Calculated properties

PBE+D3(BJ) run on MoSe2Te2W (P-6m2), (1,1) superlattice finished: energy of formation = -0.35 eV per atom
SCAN run on NiPdSi2 (Pmn21) (remark: doubtful: it includes the strain energy of another functional's geometry) finished: energy of formation = -0.49 eV per atom
SevenNet-l3i5+D3(BJ) (machine-learned potential) run on HfSnO4 (P21/c) finished: energy of formation = -2.65 eV per atom
PET-OMat-S+D3(BJ) (machine-learned potential) run on SSeW, 2D slab finished: energy of formation = -0.64 eV per atom